With DFT-PBE, we obtain for BBaN2Na [Cmcm] a cell volume per atom of 17.7 Å³/atom.